DFT results

## (010)-oriented Hg3Cd2Se2Te3 surface [No. 8], 9.2 Å film
r2SCAN+rVV10 results
remark: doubtful: it includes the strain energy of another functional's geometry
specific surface energy: 0.3 J/m^2

## (001)-oriented NaCl-type yttrium antimonide surface, 12.2 Å film
DFT (PBEsol) results
specific surface energy: 0.6 J/m^2

## (010)-oriented zinc silicate surface [No. 55], 14.0 Å film
rigid-ion Morse (force field) results
specific surface energy: 1.6 J/m^2

## (11-20)-oriented GaInSb2 surface [No. 156], 6.8 Å film
PET-OMat-S (machine-learned potential) results
specific surface energy: 0.3 J/m^2